DFT results

ring opening of adsorbed cyclo[CCCHCHCHCH] to CCHCHCHCHC* on Ru(10-11) by r2SCAN+rVV10//rev-vdW-DF2 (remark: not checked against measurements) → reaction energy (each species adsorbed separately) -0.77 eV
the reaction CHC(C)O* → CC(C)O* + H* on Mo(321) by RPBE//rev-vdW-DF2 (remark: not checked against measurements) → reaction energy (each species adsorbed separately) -0.01 eV